First-principles data

Q: What does r2SCAN+rVV10 give for (diethylamino)trimethylsilane adsorbed on NH2/NH-terminated amorphous Si3N4 (4.3 NH2/nm², 4.3 NH/nm²) (in-plane cell area 1.16 nm²) (remark: not checked against measurements; one patch of a glass that a learned potential made; the slab has a lower form)?
A: The non-dissociative adsorption energy (negative if bound) is -0.80 eV.